Simulation summary

formula & case & theory & remark & result \\
\hline
mono-Cl-terminated Si(111), one Cl per top-layer Si & etch step (*Si)2SiCl2 + Cl(g) → (*Si)SiCl3 + *Si• (Cl• breaking the Si-Si back bond; once the site has reacted with 1 Cl2), periodic surface cell, 1.15 nm² in area & RPBE//r2SCAN+rVV10 & not checked against measurements; an adsorbed atom starts beneath the surface; includes the strain of a crowded layer; without the halogen atom's spin-orbit coupling & reactant adsorption energy before reaction (negative means binding) -0.22 eV \\
α-cristobalite SiO2(101) with 4.9 F per nm² & ligand transfer F* + CCl4 → Cl* + CFCl3, which hands Cl to a top Si atom (originally bonded to 3 O and 1 F), 1.63 nm² cell & RPBE//r2SCAN+rVV10 & not checked against measurements & reactant adsorption energy before reaction (negative means binding) 0.26 eV; reaction energy from the separated reactants to the separated products 0.30 eV; energy of the adsorbed product state with respect to the separated reactants 0.53 eV; desorption energy of the gaseous reaction product -0.23 eV \\
β-Si3N4(0001) with 6.0 NH2 and 6.0 NH per nm² & reaction Hf-N-H* + TiCl4 → Hf-N-TiCl3* + HCl (next cycle's ligand exchange; following N-H* + HfCl4 → N-HfCl3* + HCl and then N-HfCl3* + NH3 → N-HfCl2(NH2)* + HCl and then N-HfCl2(NH2)* + NH3 → N-HfCl(NH2)2* + HCl and then N-HfCl(NH2)2* + NH3 → N-Hf(NH2)3* + HCl; the grafted Hf is bonded to one N and two NH2 of the surface), 1.50 nm² cell & ωB97M-V//r2SCAN+rVV10 & not checked against measurements & reactant adsorption energy (negative if bound) -2.29 eV; reaction energy from separated reactants to separated products -1.13 eV; ΔE$_{rxn}$ from the separated reactants to the separated products, at the most favourable site found -1.21 eV; pre-desorption reaction energy, from separated reactants to adsorbed products -2.15 eV; energy cost of desorbing the gaseous product from the surface 1.02 eV \\
Ge(100)-(2×1):F with one F per dimer atom & etch step F2(g) → F (on a further Ge and a further Ge) + F (on the site's neighbour Ge), with the surface's Ge-Ge parted (the first reaction of F2 near the Ge-Ge back bond of (*Ge)2(*GeF)GeF), simulation box with 1.28 nm² in-plane area & r2SCAN+rVV10 & not checked against measurements & E$_{ads}$ of the reactant (negative if bound) -0.27 eV; energy of reaction (infinitely separated reactants to product) -4.77 eV \\